First-principles data

When the recoil ejection of H2O from the surface of (0001) surface of α-quartz SiO$_{2}$ bearing 9.7 geminal silanols per nm², with 0.7 HF per nm² added (kick to the intact H$_{2}$O along the outward normal, no covalent anchoring, O sitting 0.68 Å lower than the highest atom, cell area 1.44 nm², 0 K) is calculated with r²SCAN molecular dynamics (remark: not checked against measurements), the estimated residual outward kinetic energy of H$_{2}$O after escape, for a recoil energy of 0.8328 eV is 0.05 eV and the estimated residual outward kinetic energy of H$_{2}$O after escape, for a recoil energy of 1.388 eV is 0.62 eV.